Computed values

compound; space group; case; functional; calculated band gap [eV]
Ge2BiGaS5; P3m1; at 1.5 GPa; HSE; 0.58